DFT results

When gaseous Ni(CO)3(CNMe) (name: tricarbonyl(methyl isocyanide)nickel) is calculated with ωB97M-V//ωB97X-D3(BJ), the C 2p share of the extra electron's orbital in the fragmented anion is 64 %, the O 2p share of the extra electron's orbital in the fragmented anion is 24 %, the share of the extra electron's orbital in the fragmented anion that lies outside the free atoms' occupied shells is 12 % and the root-mean-square radius of the extra electron's orbital in the fragmented anion is 2.3 Å.